Calculated properties

Q: What does DFT-PBEsol give for tetragonal CoSn2 (cobalt distannide) in I4/mcm?
A: The density of states within about 0.2 eV of the Fermi energy is 0.487 states/eV per atom.

Q: What does DFT (LDA) give for the (100) surface of LaPd2As2 in I4/mmm (12.7 Å film)?
A: The density of states within about 0.2 eV of the Fermi energy is 0.391 states/eV per atom.

Task: estimate the DFT-PBE result for B2 NiAl in Pm-3m.
Answer: density of states within about 0.2 eV of the Fermi energy 0.402 states/eV per atom and ⟨vF⟩ 7.473 10⁵ m/s

Task: estimate the DFT (LDA) result for a (111) slab of cubic YB6 (yttrium hexaboride) in Pm-3m (film thickness 11.7 Å).
Answer: density of states within about 0.2 eV of the Fermi energy 0.120 states/eV per atom

Task: estimate the DFT-PBE result for trigonal CSi3 in P3m1.
Answer: density of states within about 0.2 eV of the Fermi energy 0.216 states/eV per atom and ⟨vF⟩ 4.922 10⁵ m/s

Task: estimate the DFT-PBE result for the (100) tetragonal La2Sb surface in I4/mmm (film thickness 6.9 Å).
Answer: density of states within about 0.2 eV of the Fermi energy 1.455 states/eV per atom

Task: estimate the DFT (LDA) result for the (110) cubic AuPdZn2 surface in Fm-3m (film thickness 6.6 Å).
Answer: density of states within about 0.2 eV of the Fermi energy 0.356 states/eV per atom

Task: estimate the DFT (LDA) result for a (111) film of Al (about 12 Å thick, with Sb for the outermost Al) (remark: doubtful).
Answer: density of states within about 0.2 eV of the Fermi energy 0.401 states/eV per atom

Q: What does DFT-PBEsol give for the (100) monoclinic Fe2Ni3 surface in C2/m (film thickness 3.6 Å)?
A: The density of states within about 0.2 eV of the Fermi energy is 1.200 states/eV per atom, the electron spin polarization in an energy window around EF is -71.43 % and the maximum site-projected spin moment is 2.842 μB.

Q: What does DFT (r2SCAN) give for the (001) surface of Ru2Rh in C2/m (12.3 Å film)?
A: The density of states within about 0.2 eV of the Fermi energy is 1.123 states/eV per atom.

Q: What does PW91 give for the (101) tetragonal Ir2Cu surface in I4/mcm (film thickness 3.5 Å)?
A: The density of states within about 0.2 eV of the Fermi energy is 1.035 states/eV per atom.

Task: estimate the DFT (r2SCAN) result for the (001) surface of Ni3In2Bi2 in C2/m (5.1 Å film).
Answer: density of states within about 0.2 eV of the Fermi energy 0.525 states/eV per atom

Task: estimate the DFT-PBE result for hexagonal HfWN2 in P-6m2.
Answer: density of states within about 0.2 eV of the Fermi energy 0.174 states/eV per atom, ⟨vF⟩ 2.662 10⁵ m/s, Hill shear modulus 195.1 GPa, VRH Young's modulus 480.9 GPa, C11 565.4 GPa and C12 178.8 GPa

Q: What does DFT-PBE give for a (110) slab of ferrite (iron) (film thickness 6.0 Å)?
A: The density of states within about 0.2 eV of the Fermi energy is 1.029 states/eV per atom and the maximum site-projected spin moment is 2.666 μB.

Q: What does DFT (r2SCAN) give for ZrVSe2Te2 in Pm?
A: The density of states within about 0.2 eV of the Fermi energy is 0.370 states/eV per atom, the electron spin polarization in an energy window around EF is 52.84 % and the maximum site-projected spin moment is 1.657 μB.

Task: estimate the DFT (r2SCAN) result for rhombohedral AlTaCSi in R3m.
Answer: density of states within about 0.2 eV of the Fermi energy 0.245 states/eV per atom and ⟨vF⟩ 6.760 10⁵ m/s

Task: estimate the DFT (r2SCAN) result for the (10-10) trigonal WMo2 surface in P-3m1 (film thickness 11.5 Å).
Answer: density of states within about 0.2 eV of the Fermi energy 0.632 states/eV per atom

Task: estimate the r²SCAN+SOC result for the (101) tetragonal RbAu4In2 surface in I4/mcm (film thickness 6.0 Å).
Answer: density of states within about 0.2 eV of the Fermi energy 0.343 states/eV per atom

Q: What does DFT (r2SCAN) give for orthorhombic Si2CGe in Pmn2_1?
A: The density of states within about 0.2 eV of the Fermi energy is 0.165 states/eV per atom.

Task: estimate the DFT-PBE result for orthorhombic CuAl5 in Cmmm.
Answer: density of states within about 0.2 eV of the Fermi energy 0.369 states/eV per atom

Q: What does DFT (r2SCAN) give for the (100) orthorhombic Hf2CSi surface in Pmn2_1 (film thickness 8.0 Å)?
A: The density of states within about 0.2 eV of the Fermi energy is 0.495 states/eV per atom.

Task: estimate the DFT (r2SCAN) result for orthorhombic Ni3Sn in Pmmn (remark: doubtful).
Answer: density of states within about 0.2 eV of the Fermi energy 0.602 states/eV per atom

Task: estimate the DFT (LDA) result for the (100) orthorhombic Fe2CoNi surface in Imm2 (film thickness 4.9 Å).
Answer: density of states within about 0.2 eV of the Fermi energy 1.005 states/eV per atom, electron spin polarization in an energy window around EF -63.87 % and maximum site-projected spin moment 2.986 μB

Task: estimate the DFT-PBEsol result for a (11-20) film of MgLu (about 10 Å thick).
Answer: density of states within about 0.2 eV of the Fermi energy 1.382 states/eV per atom